Co$_3$S$_4$V (space group P$\bar{4}$3m), on the lattice of VCo3Se4
functional: DFT-r2SCAN
mean distance to the nearest neighbour: 2.214 Å
mean distance from the S site to its 4 nearest neighbours: 2.242 Å

Cd3ZnO4 (space group P-43m), +1% biaxial strain in the (110) plane, other dimensions held
functional: DFT-HSE06
mean distance to the nearest neighbour: 2.084 Å
shortest distance from O to its first shell of neighbours: 2.010 Å
longest distance from O to its first shell of neighbours: 2.208 Å

B2 ruthenium aluminide (space group Pm$\bar{3}$m), +4.5% shear strain between [001] and [110]
functional: DFT-r2SCAN
mean distance to the nearest neighbour: 2.528 Å
shortest distance from Ru to its first shell of neighbours: 2.528 Å
longest distance from Ru to its first shell of neighbours: 2.637 Å

Ga2Sc3N5 (space group R3m), on the lattice of Ga2Al3N5
functional: DFT-r2SCAN
mean distance to the nearest neighbour: 1.884 Å
mean distance from the Sc site to its 4 nearest neighbours: 1.947 Å

GaIn$_2$N$_3$ (space group P$\bar{3}$m1), on the lattice of Sc2GaN3
functional: DFT-PBEsol
mean distance to the nearest neighbour: 2.174 Å
mean distance from the In site to its 6 nearest neighbours: 2.239 Å

CaGeO (space group P4/nmm), on the lattice of CaGeN
functional: DFT-r2SCAN
mean distance to the nearest neighbour: 2.150 Å
mean distance from the O site to its first shell of neighbours: 2.136 Å

CuNi (space group I4$_1$/amd), on the lattice of AuCu
functional: DFT-r2SCAN
mean distance to the nearest neighbour: 2.687 Å
mean distance from the Ni site to its 12 nearest neighbours: 2.748 Å

BaRb$_2$Sn$_2$Te$_4$ (space group C2/m), on the lattice of Cs2BaSn2Te4
functional: DFT-HSE06
mean distance to the nearest neighbour: 3.184 Å
mean distance from the Rb site to its 14 nearest neighbours: 4.287 Å

PPd$_2$ (space group Fm$\bar{3}$m), on the lattice of Cu2P
functional: DFT-r2SCAN
mean distance to the nearest neighbour: 2.358 Å
mean distance from the Pd site to its 4 nearest neighbours: 2.358 Å

AgAuCu$_2$Sn$_2$ (space group I4mm), +5.4% shear strain between [110] and [001]
functional: DFT-r2SCAN
mean distance to the nearest neighbour: 2.699 Å
shortest distance from Ag to its first shell of neighbours: 2.655 Å

O$_4$Rb$_4$Ru (space group C2/m), +3.38% shear strain between [100] and [010]
functional: DFT-HSE06
mean distance to the nearest neighbour: 2.287 Å
shortest distance from Ru to its first shell of neighbours: 1.879 Å
longest distance from Ru to its first shell of neighbours: 1.882 Å

AsAuBa$_2$ (space group Fm$\bar{3}$m), on the lattice of Ba2AuSb
functional: DFT-HSE06
mean distance to the nearest neighbour: 3.584 Å
mean distance from the As site to its 8 nearest neighbours: 3.584 Å

InScYZn (space group F$\bar{4}$3m), on the lattice of YScAgIn
functional: DFT-r2SCAN
mean distance to the nearest neighbour: 3.120 Å
mean distance from the Zn site to its 8 nearest neighbours: 3.120 Å

Ag$_2$PdY$_3$ (space group P4/mmm), on the lattice of Y3PdZn2
functional: DFT-r2SCAN
mean distance to the nearest neighbour: 3.049 Å
mean distance from the Ag site to its 14 nearest neighbours: 3.286 Å

ordered In$_{0.5}$Ga$_{0.5}$N (space group R$\bar{3}$m), +1.6% biaxial strain in the (10-10) plane, other dimensions held
functional: DFT-r2SCAN
mean distance to the nearest neighbour: 2.188 Å
shortest distance from In to its first shell of neighbours: 2.317 Å
longest distance from In to its first shell of neighbours: 2.335 Å

AsCu$_2$Te (space group P$\bar{6}$m2), on the lattice of Pd2AsTe
functional: DFT-r2SCAN
mean distance to the nearest neighbour: 2.615 Å
mean distance from the Cu site to its 8 nearest neighbours: 2.750 Å

copper nitride (space group P6$_3$22), on the lattice of Ni3N
functional: DFT-r2SCAN
mean distance to the nearest neighbour: 1.911 Å
mean distance from the Cu site to its 2 nearest neighbours: 1.911 Å

cinnabar CdTe (space group P3121), +2.4% biaxial strain in the (10-10) plane, other dimensions held
functional: DFT-PBEsol
mean distance to the nearest neighbour: 2.877 Å
shortest distance from Cd to its first shell of neighbours: 2.876 Å
longest distance from Cd to its first shell of neighbours: 2.892 Å

Cu2O3 (space group Fdd2), on the lattice of Ag2O3
functional: DFT-r2SCAN
mean distance to the nearest neighbour: 1.858 Å
mean distance from the Cu site to its 4 nearest neighbours: 1.932 Å

RbLiSe (space group P4/nmm), on the lattice of KLiSe
functional: DFT-PBEsol
mean distance to the nearest neighbour: 2.838 Å
mean distance from the Rb site to its 9 nearest neighbours: 3.346 Å

Mg2NbO3 (space group C2/m), on the lattice of Mg2VO3
functional: DFT-PBEsol
mean distance to the nearest neighbour: 2.051 Å
mean distance from the Nb site to its 6 nearest neighbours: 2.245 Å

CdSnZn (space group P6$_3$mc), on the lattice of MgZnSn
functional: DFT-PBEsol
mean distance to the nearest neighbour: 2.751 Å
mean distance from the Cd site to its 14 nearest neighbours: 3.241 Å

C$_2$HfNb (space group R3m), on the lattice of TiNbC2
functional: DFT-r2SCAN
mean distance to the nearest neighbour: 2.195 Å
mean distance from the Hf site to its 6 nearest neighbours: 2.233 Å

Au$_2$BaSn$_2$ (space group I4/mmm), +3% shear strain between [110] and [001]
functional: DFT-r2SCAN
mean distance to the nearest neighbour: 2.967 Å
shortest distance from Sn to its first shell of neighbours: 2.810 Å
longest distance from Sn to its first shell of neighbours: 2.838 Å

Cu$_2$InY$_2$ (space group Immm), on the lattice of Y2Ir2In
functional: DFT-r2SCAN
mean distance to the nearest neighbour: 2.729 Å
mean distance from the Cu site to its 10 nearest neighbours: 2.961 Å

CuMg$_2$Sn (space group P4/mmm), on the lattice of Mg2AuSn
functional: DFT-r2SCAN
mean distance to the nearest neighbour: 2.896 Å
mean distance from the Cu site to its 8 nearest neighbours: 2.779 Å

AlGaN$_5$Y$_3$ (space group R3m), on the lattice of In3GaAlN5
functional: DFT-r2SCAN
mean distance to the nearest neighbour: 2.009 Å
mean distance from the Y site to its 4 nearest neighbours: 2.149 Å

Na4BrCl3 (space group Amm2), on the lattice of Ag4BrCl3
functional: DFT-PBEsol
mean distance to the nearest neighbour: 2.547 Å
mean distance from the Na site to its 4 nearest neighbours: 2.584 Å

HfMoNiTi (space group P4mm), on the lattice of HfTiMoPd
functional: DFT-r2SCAN
mean distance to the nearest neighbour: 2.762 Å
mean distance from the Ni site to its 14 nearest neighbours: 2.986 Å

Cs$_4$CuO$_2$RbTe (space group P4/mmm), +2.25% shear strain between [110] and [001]
functional: DFT-HSE06
mean distance to the nearest neighbour: 2.688 Å
shortest distance from Cu to its first shell of neighbours: 1.799 Å
longest distance from Cu to its first shell of neighbours: 1.799 Å

thallium hexafluoroarsenate (space group R$\bar{3}$), +3% biaxial strain in the (11-20) plane
functional: DFT-r2SCAN
remark: doubtful: two programs disagree under PBEsol
mean distance to the nearest neighbour: 1.892 Å
shortest distance from As to its first shell of neighbours: 1.740 Å
longest distance from As to its first shell of neighbours: 1.745 Å
strain normal to the (11-20) plane: -1.943 %

tetragonal SRO (space group I4/mcm), +2% uniaxial strain along [001], other dimensions held
functional: DFT-r2SCAN
mean distance to the nearest neighbour: 2.113 Å
shortest distance from O to its first shell of neighbours: 1.983 Å
longest distance from O to its first shell of neighbours: 2.034 Å